Computed values

| Compound | Space group | System | Theory | Result |
|---|---|---|---|---|
| Ag2AuSnSe4 | I-42m, no. 121 | 197Au Mössbauer spectroscopy | r2SCAN+rVV10 | Au Mössbauer ΔEQ 0.66 mm/s; gold electric field gradient (Vzz) 6.21 ×10²¹ V/m²; EFG asymmetry parameter η at the Au site 0.00 |
| aluminum monoselenide | P63/mmc, no. 194 | holes | HSE06 with spin–orbit coupling | absolute Seebeck coefficient S(T = 300 K) at doping level N = 1e+21 cm⁻³ 30 μV/K |